Crystal & Case & Theory & Remark & Result & observed \\
\hline
180° ferroelectric domain wall parallel to (010) in the polar orthorhombic (Pca2_1) phase of Hf0.944Ti0.056O2 & with the tetragonal pattern kept and the polar layers in register, one random arrangement of 216 sites & r²SCAN+rVV10 & - & a-axis length of the single-domain crystal 5.222 angstrom; lattice constant b (of a single domain) 5.001 Å; c (single domain) 5.031 angstrom & - \\
Ca-Ti co-doped wurtzite AlN with 16.7% Ca and 16.7% Ti on the cation sites & (0001) film at +2% biaxial strain, one quasi-random Al32Ca8Ti8N48 cell & r²SCAN+rVV10 & not checked against measurements & cell parameter a 3.315 angstrom; unit-cell dimension along the c axis 4.998 angstrom & - \\
Zn-Si co-doped wurtzite GaN with 12.5% Zn and 12.5% Si on the cation sites & stress-free, one quasi-random Ga36Zn6Si6N48 cell & HSE06 & not checked against measurements & cell parameter a 3.164 angstrom; unit-cell dimension along the c axis 5.147 angstrom & - \\
magnesium-doped wurtzite ZnO (25% of cation sites) with dopants filling consecutive basal planes in turn & stress-free, Zn36Mg12O48 cell & HSE06 & not checked against measurements & cell parameter a 3.257 angstrom; unit-cell dimension along the c axis 5.184 angstrom & - \\
polar orthorhombic HfO2 (space group Pca2₁) & (111) film at +1% biaxial strain & r2SCAN & not checked against measurements & cell parameter a 5.272 angstrom; b 5.050 angstrom; unit-cell dimension along the c axis 5.075 angstrom & - \\
Sr-substituted polar orthorhombic HfO2 with Sr on 3.12% of cation sites and 1.56% of the O sites vacant to compensate it & (111) film at 0% biaxial strain, one quasi-random Hf31SrO63 cell & LDA & not checked against measurements & cell parameter a 5.193 angstrom; b 4.983 angstrom; unit-cell dimension along the c axis 5.019 angstrom & - \\
cubic rocksalt (B1) AlN doped with silicon on 12.5% of the cation sites, charge-balanced by vacancies on 4.17% of the cation sites & stress-free, one quasi-random Al40Si6N48 cell & r²SCAN+rVV10 & not checked against measurements & cell parameter a 4.013 angstrom & - \\
HfO2 (polar orthorhombic, No. 29) doped with Y and Nb on 3.12% and 3.12% of the cation sites respectively & stress-free, one quasi-random Hf30YNbO64 cell & LDA & not checked against measurements & cell parameter a 5.187 angstrom; b 4.983 angstrom; unit-cell dimension along the c axis 5.003 angstrom & - \\
rutile TiO2 & (001) film at -3% biaxial strain, space group P42/mnm, the ideal rutile cell's axes a ≤ b & LDA & not checked against measurements & lattice parameter along the a axis 4.415 angstrom; lattice constant b 4.415 angstrom; length of lattice vector c 2.985 angstrom; unit-cell volume per formula unit (V/Z) 29.09 Å^3 & - \\
rutile TiO2 with 1 Al for Ti and 1 F for O in 8 formula units & lowest arrangement found, stress-free, space group Cm, the ideal rutile cell's axes a ≤ b & PBEsol & not checked against measurements & lattice parameter along the a axis 4.583 angstrom; lattice constant b 4.583 angstrom; length of lattice vector c 2.935 angstrom; unit-cell volume per formula unit (V/Z) 30.81 Å^3; largest departure of a unit-cell angle from 90° 1.0 ° & - \\
Mg-substituted polar orthorhombic Hf0.5Zr0.5O2 with Mg on 3.12% of cation sites and 1.56% of the O sites vacant to compensate it & (001) film at +2% biaxial strain, one quasi-random Zr16Hf15MgO63 cell & r²SCAN+rVV10 & not checked against measurements & cell parameter a 5.346 angstrom; b 5.139 angstrom; unit-cell dimension along the c axis 5.018 angstrom & - \\
Al0.67Sc0.33N in the sodium chloride structure with Be occupying 8.33% of the cation positions and O occupying 8.33% of the anion positions & stress-free, one quasi-random Al28Sc16Be4N44O4 cell & r2SCAN & not checked against measurements & cell parameter a 4.218 angstrom & - \\
B1 MgO & (001) film clamped to the lattice of VN, space group I4/mmm, pseudocubic axes a ≤ b & r²SCAN+rVV10 & not checked against measurements & lattice parameter along the a axis 4.095 angstrom; lattice constant b 4.095 angstrom; length of lattice vector c 4.244 angstrom; unit-cell volume per formula unit (V/Z) 17.79 Å^3 & - \\
(111) SrTiO3/SrZrO3 perovskite SL & 3 and 1 cation planes in turn, stress-free, space group P-1, pseudocubic axes a ≤ b ≤ c & PBEsol & not checked against measurements & lattice parameter along the a axis 3.927 angstrom; lattice constant b 3.936 angstrom; length of lattice vector c 3.965 angstrom; unit-cell volume per formula unit (V/Z) 61.27 Å^3; mean bridging-anion bond angle between neighbouring octahedra 166.6 °; largest departure of a unit-cell angle from 90° 0.3 ° & - \\
caesium-I & - & RPBE & - & unit-cell edge length a 6.409 angstrom & a = 6.045 Å (bcc, probably low temperature) \\
layered hexagonal Al0.75Sc0.25N doped with 4.17 cat% Gd, held flat & stress-free, one quasi-random Al34Sc12Gd2N48 cell & r2SCAN & not checked against measurements & cell parameter a 3.426 angstrom; unit-cell dimension along the c axis 4.329 angstrom & - \\